DFT results

We ran r2SCAN on the ordered AlP0.5As0.5 (110) surface [Pmn2_1] (slab thickness = 3.4 Å) and found that its ionization potential is 5.98 eV.